Within PBE, ordered Sn<sub>0.5</sub>Si<sub>0.5</sub>O<sub>2</sub> (Cmmm) ((100) in-plane biaxial strain of +1.6%) is found to have a min. optical phonon freq. at Γ (imag. as negative) of 147.9 cm-1 and a mean electronic dielectric constant ε<sub>∞</sub> of 4.291.